DFT results

Q: What does r²SCAN give for interstitial carbon near the interfaces of SiO₂ on the polar basal faces of 4H-SiC (0.9 Å into the amorphous SiO2 from interface 2, the C face, (000-1), of 4H-SiC against SiO2, bonded to 2 O + 1 Si at charge +1, bonded to 2 O + 2 Si at charge -2) (remark: one site in one model; one charge is only metastable; includes a wider rearrangement of the stack; the defect moves or rebonds away from this site; not converged with the cell's size; its depth differs with its charge; the same calculation in HSE06 missed its lab check)?
A: The transition level above valence band of 4H-SiC (-1/-2) is 3.47 eV.